DFT results

amorphous InGaZnO4, O atom (bonded to 2 In, 1 Ga and 1 Zn; 2.72 Å from the defect) at an O vacancy holding one H (charge -1; as H on metal; the missing O was bonded to 3 In and 1 Zn; nearest metals Zn at 1.6 Å, In at 2.0 Å, In at 2.3 Å, In at 2.5 Å and Ga at 3.6 Å) | HSE06 on r2SCAN geometries (remark: such values missed their lab check; a learned potential made the glass; metals trap two of the electrons, and in HSE06 such forms are almost never as stable as charge +1) | quadrupole coupling C_Q of ¹⁷O: 2.64 MHz
amorphous Ga2O3, O atom (bonded to 3 Ga; 2.96 Å from the defect) at an O vacancy (charge 0; the missing O was bonded to 3 Ga; nearest metals Ga at 1.5 Å, Ga at 1.7 Å, Ga at 2.0 Å, Ga at 2.8 Å and Ga at 3.1 Å) | r²SCAN (remark: such values missed their lab check; a learned potential made the glass) | quadrupole coupling C_Q of ¹⁷O: 5.16 MHz | field-gradient asymmetry η: 0.71